First-principles data

## ScCl in R3̄m, ultrathin sheet, 3 layers
TM results
electron work function: 4.40 eV

## Pd4Cd4Ag in Imm2
MACE-MPA-0 (machine-learned potential) results
cell volume per atom: 17.8 A^3/atom

## RhZn in Pm-3m, (110) surface, 18.9 Å film
v2-sregTM results
theoretical electronic band gap: 0.00 eV

## Pt₃Ni₅GeSi₃ in Pm, neutral germanium on the silicon site (GeSi) (next to 6 Ni and 3 Pt), 24-atom cell
DFT-r2SCAN results
density of states within about 0.4 eV of the Fermi energy: 0.229 states/eV per atom

## Ba₂EuReO₆ in Fm3̄m
DFT-r2SCAN results
remark: not the ground state
density of states within about 0.2 eV of the Fermi energy: 0.551 states/eV per atom
spin polarisation of the electronic states near the Fermi level: 96.66 %
maximum local spin moment: 6.204 μB

## Rb₅RaK₄Cu₂Sb₄ in Cm, close pair
DFT-HSE06 results
theoretical largest gap near EF: 1.204 eV
maximum local spin moment: 0.000 μB

## PdNb₂S₆ in C2/m
r2SCAN+D3(BJ) results
avg. interlayer spacing: 5.802 Å

## Fe₅Pt₃PdNi in P4mm, (110) facet, 5.6 Å film
DFT-PBEsol results
average nearest-neighbor distance: 2.542 Å
slab thickness d between the centres of the outermost atoms: 3.808 Å
closest atom–atom distance: 2.366 Å

## SrPb₅Te₆ in P3̄1m
DFT-r2SCAN results
ΔEf: -0.72 eV atom⁻¹

## Er₃GaO in Pm3̄m
DFT-HSE06 results
density of states within about 0.4 eV of the Fermi energy: 0.531 states/eV per atom
spin polarisation of the electronic states near the Fermi level: 0.48 %
maximum local spin moment: 2.998 μB

## BaMgAsH in P4/nmm, (101) surface, 11.9 Å film
BEEF-vdW results
E_vac − E_CBM: 3.39 eV

## RhFeNi₂O₆ in R3, neutral nickel on the rhodium site (NiRh), 40-atom cell
DFT-PBEsol results
remark: doubtful
total spin moment ms of the cell: 7 μB
maximum local spin moment: 1.419 μB